Simulation summary

compound; case; functional; remark; result
hydroxyl-covered m-HfO₂(1̄11) with terminal OH at 2.3/nm², bridging OH at 2.3/nm² and H₂O at 2.3/nm²; C atom (bonded to 2 O and C) of intact adsorbed acetic acid, surface coverage 0.76 nm⁻²; r2SCAN+rVV10; at best metastable, as a reacted form is lower; "shortest bond length C-O 1.25 Å; longest bond length C-O 1.28 Å; bond length C-C 1.49 Å; height above the adsorbate-free surface's top heavy atom 1.2 Å"
pristine (010) facet of β-phase Ga₂O₃; C atom (bonded to 2 O and C, and to O of the surface) of intact adsorbed acetic acid, surface coverage 0.73 nm⁻²; r2SCAN+rVV10; "the surface is metastable, as it has a lower form; at best metastable, as a reacted form is lower; a bond of the surface opens"; "shortest bond length C-O 1.35 Å; longest bond length C-O 1.42 Å; bond length C-C 1.51 Å; bond length C-O (to the surface) 1.47 Å; height above the adsorbate-free surface's top heavy atom 1.3 Å"
bare β-Si3N4(0001); C atom (bonded to 2 O, and to N of the surface) of intact adsorbed CO2, coverage 0.67 per nm²; r2SCAN+rVV10; the surface is metastable, as it has a lower form; "shortest bond length C-O 1.28 Å; longest bond length C-O 1.34 Å; bond length C-N (to the surface) 1.33 Å; height above the adsorbate-free surface's top heavy atom 0.6 Å"